Simulation summary

We ran PBEsol on ordered Si0.5Ge0.5N2 (#14) and found that its energy of mixing from SiN2 and GeN2 in the Pa-3 structure is 13.22 meV/atom.